Computed values

* monoclinic Pb₂Cd₄Se₃Te₃ (Cm): r2SCAN heat of formation -0.51 eV per atom